Computed values

formula; space group; theory; result
Ca2IrRhZn4; Amm2; PET-OMat-S (machine-learned potential); "polycrystalline shear modulus in the Voigt-Reuss-Hill approximation 23.74 GPa; VRH Young's modulus 60.29 GPa; maximum zone-centre vibrational frequency of the computational cell 202.8 cm⁻¹; Poisson's ratio (Voigt–Reuss–Hill average) 0.270; polycrystalline longitudinal elastic wave velocity v_l 3.320 km s⁻¹; v_t (polycrystal) 1.864 km s⁻¹"
AsCsPS₇V; P1; PET-OMat-S (machine-learned potential); "polycrystalline shear modulus in the Voigt-Reuss-Hill approximation 6.57 GPa; VRH Young's modulus 16.35 GPa; maximum zone-centre vibrational frequency of the computational cell 558.6 cm⁻¹; alloy formation enthalpy from the C2 parent compounds CsVP₂S₇ and CsVAs₂S₇ -2.097 meV per atom; Poisson's ratio (Voigt–Reuss–Hill average) 0.245; polycrystalline longitudinal elastic wave velocity v_l 2.669 km s⁻¹"
As₁₂Cd₃GeSn₅Zn₃; P1; MACE-MPA-0 (machine-learned potential); "polycrystalline shear modulus in the Voigt-Reuss-Hill approximation 19.30 GPa; VRH Young's modulus 51.73 GPa; maximum zone-centre vibrational frequency of the computational cell 230.8 cm⁻¹; alloy formation enthalpy from the P1 parent compounds ZnCdGe₂As₄ and ZnCdSn₂As₄ 2.889 meV per atom; Poisson's ratio (Voigt–Reuss–Hill average) 0.340; polycrystalline longitudinal elastic wave velocity v_l 3.872 km s⁻¹"
C₆Hf₄MoNb; Amm2; PET-MAD-S 1.6 (machine-learned potential); "polycrystalline shear modulus in the Voigt-Reuss-Hill approximation 134.6 GPa; VRH Young's modulus 341.1 GPa; maximum zone-centre vibrational frequency of the computational cell 690.6 cm⁻¹; Poisson's ratio (Voigt–Reuss–Hill average) 0.267; polycrystalline longitudinal elastic wave velocity v_l 6.100 km s⁻¹; v_t (polycrystal) 3.439 km s⁻¹"
CrGaSe3; Cmc21; rVV10; "polycrystalline shear modulus in the Voigt-Reuss-Hill approximation 19.71 GPa; VRH Young's modulus 50.98 GPa; largest local magnetic moment (spin contribution) 2.933 μ_B; Poisson's ratio (Voigt–Reuss–Hill average) 0.293"
FeInZr₂; P4/mmm; MACE-MPA-0 (machine-learned potential); "polycrystalline shear modulus in the Voigt-Reuss-Hill approximation 26.34 GPa; VRH Young's modulus 72.89 GPa; elastic modulus C11 171.9 GPa; elastic modulus C12 51.22 GPa; elastic modulus C13 86.47 GPa; elastic modulus C33 148.4 GPa"
AuBi₂Y; P4/nmm; PET-OMat-S (machine-learned potential); "polycrystalline shear modulus in the Voigt-Reuss-Hill approximation 15.56 GPa; VRH Young's modulus 43.01 GPa; elastic modulus C11 81.63 GPa; elastic modulus C12 46.11 GPa; elastic modulus C13 53.90 GPa; elastic modulus C33 78.35 GPa"
ordered Mg₀.₂₅Hg₀.₂₅Zn₀.₅Se; I4̄; HSE06; "polycrystalline shear modulus in the Voigt-Reuss-Hill approximation 21.95 GPa; VRH Young's modulus 58.17 GPa; elastic modulus C11 74.36 GPa; elastic modulus C12 46.98 GPa; elastic modulus C13 46.32 GPa; elastic modulus C33 71.08 GPa"
dicesium pentafluoroaluminate; P4/mmm; LDA; "polycrystalline shear modulus in the Voigt-Reuss-Hill approximation 21.20 GPa; VRH Young's modulus 53.85 GPa; elastic modulus C11 61.69 GPa; elastic modulus C12 9.54 GPa; elastic modulus C13 31.28 GPa; elastic modulus C33 115.9 GPa"
Al₂CuLiSe₄; I4̄2m; PBEsol+D3; "polycrystalline shear modulus in the Voigt-Reuss-Hill approximation 21.80 GPa; VRH Young's modulus 58.45 GPa; elastic modulus C11 78.40 GPa; elastic modulus C12 55.38 GPa; elastic modulus C13 49.77 GPa; elastic modulus C33 83.28 GPa"
BiSb₇; R3m; PET-OMAD-S (machine-learned potential); "polycrystalline shear modulus in the Voigt-Reuss-Hill approximation 24.65 GPa; VRH Young's modulus 61.71 GPa; maximum zone-centre vibrational frequency of the computational cell 135.8 cm⁻¹; mixing energy relative to Bi and Sb in the R3̄m structure 2.339 meV per atom; Poisson's ratio (Voigt–Reuss–Hill average) 0.252; polycrystalline longitudinal elastic wave velocity v_l 3.206 km s⁻¹"
C₆CrMo₂NbW₂; Cm; SevenNet-l3i5 (machine-learned potential); "polycrystalline shear modulus in the Voigt-Reuss-Hill approximation 144.5 GPa; VRH Young's modulus 376.4 GPa; maximum zone-centre vibrational frequency of the computational cell 708.9 cm⁻¹; alloy formation enthalpy from the Amm2 parent compounds WMoCrC₃ and WMoNbC₃ 26.87 meV per atom; Poisson's ratio (Voigt–Reuss–Hill average) 0.303; polycrystalline longitudinal elastic wave velocity v_l 7.000 km s⁻¹"
C₃Ca₂; Pnnm; HSE06; "polycrystalline shear modulus in the Voigt-Reuss-Hill approximation 14.29 GPa; VRH Young's modulus 39.93 GPa; Poisson's ratio (Voigt–Reuss–Hill average) 0.397; polycrystalline longitudinal elastic wave velocity v_l 6.100 km s⁻¹; v_t (polycrystal) 2.521 km s⁻¹; Debye temperature from elastic constants 329.2 K"
MoN₃Ta₂; P6̄m2; PET-OMat-S (machine-learned potential); "polycrystalline shear modulus in the Voigt-Reuss-Hill approximation 194.8 GPa; VRH Young's modulus 492.4 GPa; elastic modulus C11 610.0 GPa; elastic modulus C12 201.2 GPa; elastic modulus C13 203.0 GPa; elastic modulus C33 705.5 GPa"
ordered Ga₀.₇₅Al₀.₂₅P₀.₅As₀.₅; Fmm2; GFN1-xTB (tight binding); "polycrystalline shear modulus in the Voigt-Reuss-Hill approximation 32.56 GPa; VRH Young's modulus 82.70 GPa; Poisson's ratio (Voigt–Reuss–Hill average) 0.270; theoretical Vickers hardness (H_v, empirical model) 4.917 GPa; polycrystalline longitudinal elastic wave velocity v_l 5.022 km s⁻¹; v_t (polycrystal) 2.819 km s⁻¹"
O₆SnTiZn₂; R3; optPBE-vdW; "polycrystalline shear modulus in the Voigt-Reuss-Hill approximation 76.84 GPa; VRH Young's modulus 200.2 GPa; Poisson's ratio (Voigt–Reuss–Hill average) 0.303; polycrystalline longitudinal elastic wave velocity v_l 6.832 km s⁻¹; v_t (polycrystal) 3.632 km s⁻¹; Debye temperature from elastic constants 539.9 K"
SrPdRuGe2; I-4m2; PET-MAD-S 1.6 (machine-learned potential); "polycrystalline shear modulus in the Voigt-Reuss-Hill approximation 47.82 GPa; VRH Young's modulus 118.4 GPa; elastic modulus C11 157.6 GPa; elastic modulus C12 52.79 GPa; elastic modulus C13 52.82 GPa; elastic modulus C33 81.44 GPa"
ZnCd3STe3; R3m; PET-OMat-S (machine-learned potential); "polycrystalline shear modulus in the Voigt-Reuss-Hill approximation 15.34 GPa; VRH Young's modulus 40.77 GPa; maximum zone-centre vibrational frequency of the computational cell 233.1 cm⁻¹; alloy formation enthalpy from the P4̄3m parent compounds Cd₄STe₃ and Zn₄STe₃ 6.091 meV per atom; Poisson's ratio (Voigt–Reuss–Hill average) 0.329; polycrystalline longitudinal elastic wave velocity v_l 3.361 km s⁻¹"
Co2NiB; I-4; PET-OMat-S (machine-learned potential); "polycrystalline shear modulus in the Voigt-Reuss-Hill approximation 81.80 GPa; VRH Young's modulus 219.8 GPa; Poisson's ratio (Voigt–Reuss–Hill average) 0.344; polycrystalline longitudinal elastic wave velocity v_l 6.391 km s⁻¹; v_t (polycrystal) 3.120 km s⁻¹; Debye temperature from elastic constants 496.9 K"
Cl₃InK₂; Immm; MACE-MPA-0 (machine-learned potential); "polycrystalline shear modulus in the Voigt-Reuss-Hill approximation 8.31 GPa; VRH Young's modulus 21.45 GPa; Poisson's ratio (Voigt–Reuss–Hill average) 0.291; polycrystalline longitudinal elastic wave velocity v_l 3.386 km s⁻¹; v_t (polycrystal) 1.838 km s⁻¹; Debye temperature from elastic constants 189.1 K"
W3Mo2Ni; Amm2; EAM (force field); "polycrystalline shear modulus in the Voigt-Reuss-Hill approximation 121.7 GPa; VRH Young's modulus 313.3 GPa; Poisson's ratio (Voigt–Reuss–Hill average) 0.287; polycrystalline longitudinal elastic wave velocity v_l 5.309 km s⁻¹; v_t (polycrystal) 2.900 km s⁻¹; Debye temperature from elastic constants 387.5 K"
Na2Li3RuO4; C2; SevenNet-0 (machine-learned potential); "polycrystalline shear modulus in the Voigt-Reuss-Hill approximation 22.66 GPa; VRH Young's modulus 60.44 GPa; maximum zone-centre vibrational frequency of the computational cell 555.0 cm⁻¹; alloy formation enthalpy from the C2/m parent compounds Li₅RuO₄ and Na₅RuO₄ 32.36 meV per atom; Poisson's ratio (Voigt–Reuss–Hill average) 0.334; polycrystalline longitudinal elastic wave velocity v_l 5.320 km s⁻¹"
AgAlHg₂S₄; I4̄2m; PET-OMat-S (machine-learned potential); "polycrystalline shear modulus in the Voigt-Reuss-Hill approximation 18.36 GPa; VRH Young's modulus 49.60 GPa; elastic modulus C11 71.18 GPa; elastic modulus C12 48.79 GPa; elastic modulus C13 48.05 GPa; elastic modulus C33 67.41 GPa"
AlCs₂H₆Li; Fm3̄m; PBEsol; "polycrystalline shear modulus in the Voigt-Reuss-Hill approximation 9.70 GPa; VRH Young's modulus 26.13 GPa; elastic modulus C11 28.91 GPa; elastic modulus C12 28.08 GPa; elastic modulus C44 30.37 GPa; Poisson's ratio (Voigt–Reuss–Hill average) 0.346"